Computed values

O2 on free-standing single-layer h-BN, 0.74 intact molecules per nm²; r²SCAN+rVV10; minimum non-bonding separation of adsorbate O from surface B 3.11 angstrom; largest change in O-O bond length on adsorption 0.001 angstrom